Calculated properties

At the r2SCAN level, ScYSe$_{2}$ (P$\bar{3}$m1, trigonal) shows a net magnetic moment μ of 0.00 Bohr magnetons per atom.
According to r2SCAN, InScRb$_{2}$O$_{4}$ (Pmma, orthorhombic) has a net magnetic moment μ of 0.00 Bohr magnetons per atom.
At the r2SCAN level, YSF (P$\bar{6}$2m, hexagonal) shows a net magnetic moment μ of 0.00 Bohr magnetons per atom.
According to r2SCAN, sulvanite-type TaCu$_{3}$S$_{4}$ has a net magnetic moment μ of 0.00 Bohr magnetons per atom.
At the r2SCAN level, BeCdF$_{4}$ (I4$_{1}$/a, tetragonal) shows a net magnetic moment μ of 0.00 Bohr magnetons per atom.
According to r2SCAN, Ti$_{2}$AgK$_{3}$O$_{6}$ (Amm2, orthorhombic) has a net magnetic moment μ of 0.00 Bohr magnetons per atom.
According to r2SCAN, Al3NbV2O12 (C2/m) has a net magnetic moment μ of 0.00 Bohr magnetons per atom.
At the r2SCAN level, Ba2Cu2I (P-6m2) shows a net magnetic moment μ of 0.00 Bohr magnetons per atom.
According to r2SCAN, BaB$_{2}$C$_{2}$ (I4/mcm, tetragonal) has a net magnetic moment μ of 0.00 Bohr magnetons per atom.
At the r2SCAN+rVV10 level, CdTi2O5 (Cmcm) shows a net magnetic moment μ of 0.00 Bohr magnetons per atom.
At the r2SCAN+D4 level, Li$_{6}$NCl$_{3}$ (I4/m, tetragonal) shows a net magnetic moment μ of 0.00 Bohr magnetons per atom.
According to r2SCAN+D4, N$_{2}$BrCl (Imma, orthorhombic) has a net magnetic moment μ of 0.00 Bohr magnetons per atom.
According to r2SCAN+rVV10, Mo2BC (Cmcm) has a net magnetic moment μ of 0.00 Bohr magnetons per atom.
At the r2SCAN level, RuPdAl2 (P4/mmm) shows a net magnetic moment μ of 0.00 Bohr magnetons per atom.
At the PBE level, SnZnTeO$_{6}$ (P312, trigonal) shows a net magnetic moment μ of 0.00 Bohr magnetons per atom.
According to r2SCAN+rVV10, MgSnF4 (C2/c) has a net magnetic moment μ of 0.00 Bohr magnetons per atom.
According to rev-vdW-DF2, Hf3Se2Br6 (P2/m) has a net magnetic moment μ of 0.00 Bohr magnetons per atom.
According to r2SCAN+U, CoNi$_{2}$KO$_{6}$ (Cmcm, orthorhombic) has a net magnetic moment μ of 0.00 Bohr magnetons per atom.
At the PBE level, RhCaP (Pnma, orthorhombic) shows a net magnetic moment μ of 0.00 Bohr magnetons per atom.
At the r2SCAN+rVV10 level, HgCdSiTe4 (Pc) shows a net magnetic moment μ of 0.00 Bohr magnetons per atom.
According to LDA, ZnHf$_{4}$Si (P4/mcc, tetragonal) has a net magnetic moment μ of 0.00 Bohr magnetons per atom.
According to r2SCAN+D4, ScBr$_{3}$ (P$\bar{3}$1m, trigonal) has a net magnetic moment μ of 0.00 Bohr magnetons per atom.
According to r2SCAN+rVV10, BiSrBaSb$_{2}$ (Imm2, orthorhombic) has a net magnetic moment μ of 0.00 Bohr magnetons per atom.
According to r2SCAN, Ni$_{2}$Si (Fm$\bar{3}$m, cubic) has a net magnetic moment μ of 0.00 Bohr magnetons per atom.
At the r2SCAN+rVV10 level, Mn2SnAs2 (P-3m1) shows a net magnetic moment μ of 0.00 Bohr magnetons per atom.
According to r2SCAN, VRhGe (Pnma) has a net magnetic moment μ of 0.00 Bohr magnetons per atom.
At the r2SCAN level, SnZn$_{2}$SiSb$_{4}$ (I$\bar{4}$, tetragonal) shows a net magnetic moment μ of 0.00 Bohr magnetons per atom.
According to r2SCAN+D4, MoO$_{3}$·H$_{2}$O (C2, monoclinic) has a net magnetic moment μ of 0.00 Bohr magnetons per atom.
According to PBEsol, chalcopyrite CuAlS2 (I-42d) has a net magnetic moment μ of 0.00 Bohr magnetons per atom.
At the r2SCAN level, YPaAl2C3 (Cm) shows a net magnetic moment μ of 0.00 Bohr magnetons per atom.
According to r2SCANh, TlLa$_{3}$C (Pm$\bar{3}$m, cubic) has a net magnetic moment μ of 0.00 Bohr magnetons per atom.
At the r2SCAN level, PtSrH$_{3}$ (I4/mcm, tetragonal) shows a net magnetic moment μ of 0.00 Bohr magnetons per atom.